Compound  Space group  Functional  Result  measured
trigonal ordered Mo0.5W0.5S1.5Se0.5  P3m1  PBE+D3(BJ)  crystal density 7.027 g/cm³; avg. NN distance rNN 2.425 Å; unit-cell edge length a 3.181 Å; unit-cell parameter c 12.27 Å; average distance from the W site to its 6 nearest neighbors 2.413 Å  -
AgI  F-43m  PBE+D3(BJ)  crystal density 5.687 g/cm³; avg. NN distance rNN 2.813 Å; unit-cell edge length a 6.497 Å; minimum pair distance r_min around Ag sites 2.813 Å  density = 5.67 g/cm³ (miersite, calculated from X-ray cell), a = 6.495 Å (miersite, sphalerite type, 298 K, X-ray diffraction)
breithauptite (NiSb)  P63/mmc  DFT-PBEsol  crystal density 8.902 g/cm³; avg. NN distance rNN 2.563 Å; unit-cell edge length a 3.916 Å; unit-cell parameter c 5.070 Å; average distance from the Sb site to its 6 nearest neighbors 2.592 Å  density = 8.639 g/cm³ (breithauptite, X-ray density), a = 3.92 Å (NiAs type)
HfZr2N3  P63/mmc  DFT-PBEsol  crystal density 9.576 g/cm³; avg. NN distance rNN 2.262 Å; unit-cell edge length a 3.148 Å; unit-cell parameter c 16.28 Å  -
monoclinic Zr2SnMoSe8  P2/m  rVV10  crystal density 5.510 g/cm³; avg. NN distance rNN 2.661 Å; unit-cell edge length a 6.757 Å; lattice constant b 3.746 Å; unit-cell parameter c 12.46 Å; β (conventional cell) 100.6 degrees  -
monoclinic MgAl2S2Se2  C2  DFT-PBEsol  crystal density 3.058 g/cm³; avg. NN distance rNN 2.331 Å; unit-cell edge length a 7.861 Å; lattice constant b 10.33 Å; unit-cell parameter c 5.557 Å; β (conventional cell) 133.7 degrees  -
monoclinic Rb4Sb3Br3  Cm  DFT-PBEsol  crystal density 3.371 g/cm³; avg. NN distance rNN 3.113 Å; unit-cell edge length a 7.797 Å; lattice constant b 8.342 Å; unit-cell parameter c 14.62 Å; β (conventional cell) 101.3 degrees  -
HgAgO  F-43m  DFT-PBE  crystal density 10.39 g/cm³; avg. NN distance rNN 2.563 Å; unit-cell edge length a 5.919 Å; average distance from the Hg site to its 4 nearest neighbors 2.563 Å  -